At the r2SCAN level, AgCuSe4SiZn [I-4, tetragonal] shows a volume of 22.6 Å^3/atom. According to r2SCAN, AsBInP [Pmm2, orthorhombic] has a formation energy per atom of -0.01 eV atom⁻¹.